Computed values

alpha-Ga2O3 (space group R-3c), Mg on Ga's site, charge -1; PBEsol (partly with r2SCAN force constants) + T-matrix (remark: not checked against measurements; the defect's scattering is probably a little low; a charged defect's resonance can depend on the cell's size); lowest resonant phonon-scattering frequency, sharp or broad, from the scattering phase shifts: 4.7 THz
diamond cubic Si (space group Fd-3m), Cl on Si's site, charge +2, 1 unpaired electron; r2SCAN + T-matrix (remark: not checked against measurements; leaves out scattering by the defect's spin or reorientation; rough, as an atom is too loosely held to be harmonic; its structure depends on the supercell's size); lowest resonant phonon-scattering frequency, sharp or broad, from the scattering phase shifts: 1.3 THz
zinc-blende GaAs (space group F-43m), Pb on Ga's site, charge +1; r2SCAN + T-matrix (remark: not checked against measurements; the defect's scattering is probably a little low; a charged defect's resonance can depend on the cell's size); lowest resonant phonon-scattering frequency, sharp or broad, from the scattering phase shifts: 1.6 THz
sapphire (Al₂O₃), Pd atom occupying an Al lattice site (PdAl), net charge +1 e; PBEsol (partly with r2SCAN force constants) + T-matrix (remark: not checked against measurements; the defect's scattering is probably a little low; a charged defect's resonance can depend on the cell's size); lowest resonant phonon-scattering frequency, sharp or broad, from the scattering phase shifts: 8.6 THz
GaInZnO₄ (space group R3m), Al in an interstitial position (Alᵢ), ordered approximant, net defect charge +3 e; HSE06 (partly with r2SCAN force constants) + T-matrix (remark: not checked against measurements; the defect's scattering is probably a little low; a charged defect's resonance can depend on the cell's size; the real, disordered material conducts heat much less well); lowest resonant phonon-scattering frequency, sharp or broad, from the scattering phase shifts: 1.6 THz
wurtzite ZnO (space group P6₃mc), V_O, net charge +2 e; r2SCAN + T-matrix (remark: not checked against measurements; the defect's scattering is probably a little low; a charged defect's resonance can depend on the cell's size; a lower structure may have been missed; this charge state may not be the stable one); lowest resonant phonon-scattering frequency, sharp or broad, from the scattering phase shifts: 2.2 THz
4H-SiC, Cr atom occupying a C lattice site (CrC), neutral defect with 2 unpaired electrons at the C k site of the 4H polytype, off-site Cr after relaxation (similar to a vacancy–interstitial pair); r2SCAN + T-matrix (remark: not checked against measurements; leaves out scattering by the defect's spin or reorientation); lowest resonant phonon-scattering frequency, sharp or broad, from the scattering phase shifts: 5.6 THz
cassiterite (SnO₂), C atom occupying an O lattice site (CO), q = -1, 1 unpaired spin; PBEsol (partly with r2SCAN force constants) + T-matrix (remark: not checked against measurements; the defect's scattering is probably a little low; a charged defect's resonance can depend on the cell's size; leaves out scattering by the defect's spin or reorientation); lowest resonant phonon-scattering frequency, sharp or broad, from the scattering phase shifts: 4.5 THz
zinc-blende AlAs (space group F4̄3m), V_As, net charge +1 e; PBEsol (partly with r2SCAN force constants) + T-matrix (remark: not checked against measurements; the defect's scattering is probably a little low; a charged defect's resonance can depend on the cell's size; a lower structure may have been missed; this charge state may not be the stable one; rough, as an atom is too loosely held to be harmonic); lowest resonant phonon-scattering frequency, sharp or broad, from the scattering phase shifts: 1.0 THz
BN (space group F4̄3m), Mg in an interstitial position (Mgᵢ), electrically neutral; r2SCAN + T-matrix (remark: not checked against measurements); lowest resonant phonon-scattering frequency, sharp or broad, from the scattering phase shifts: 7.1 THz
zinc-blende GeSi (space group F-43m), Br on Ge's site, ordered model, charge +1; HSE06 (partly with r2SCAN force constants) + T-matrix (remark: not checked against measurements; rough, as its electronic state depends on the k-points; the real, disordered material conducts heat much less well; rough, as an atom is too loosely held to be harmonic); lowest resonant phonon-scattering frequency, sharp or broad, from the scattering phase shifts: 1.7 THz
zinc-blende InP (space group F4̄3m), C atom occupying an In lattice site (CIn), net charge +1 e; HSE06 (partly with r2SCAN force constants) + T-matrix (remark: not checked against measurements; the defect's scattering is probably a little low; a charged defect's resonance can depend on the cell's size); lowest resonant phonon-scattering frequency, sharp or broad, from the scattering phase shifts: 3.2 THz